First-principles data

Task: estimate the r2SCAN result for a neutral Ga-on-In antisite (site 3 of 3) in In3Ga4AsSb6 (P1) (28-atom cell).
Answer: mean radial shift ⟨Δr⟩ of the defect's first neighbours (negative if inward) -0.134 Å and largest atomic shift in the host crystal 0.149 Å

Task: estimate the r2SCAN result for the (100) surface of LaGa3Al (I4mm) (9.0 Å thin film).
Answer: electronic DOS in a window of about ±0.2 eV centered on the Fermi energy 0.314 states/eV per atom

Q: What does r2SCAN give for the point defect V_P× in Ga2PAs (P21/m) (supercell of 32 atoms)?
A: The mean radial shift ⟨Δr⟩ of the defect's first neighbours (negative if inward) is -0.170 Å and the largest atomic shift in the host crystal is 0.433 Å.

Task: estimate the r2SCAN result for the point defect V_Cl× (site 2 of 3) in MoOCl3 (P21/c) (supercell of 40 atoms).
Answer: theoretical widest gap in the density of states around E_F 1.164 eV and theoretical E_gap (HOMO-LUMO) 1.164 eV

Task: estimate the HSE06 result for K2HfZrO6 (Cm) (remark: doubtful: two programs disagree under PBEsol).
Answer: theoretical electronic band gap 5.13 eV

Task: estimate the HISS result for the point defect Al_In (site 4 of 4) in CdIn4P4S (R3m) (1/16 substitution).
Answer: theoretical widest gap in the density of states around E_F 1.856 eV and theoretical E_gap (HOMO-LUMO) 1.856 eV

Task: estimate the r2SCAN result for the point defect Pt_Pd in SrPdSi (P213) (1/16 substitution).
Answer: electronic DOS in a window of about ±0.4 eV centered on the Fermi energy 0.283 states/eV per atom

Q: What does r2SCAN give for W substituting for Cd in Cu2CdSiS4 (Pmn21) (1 in 4)?
A: The substitution energy E_sub is 4.05 eV.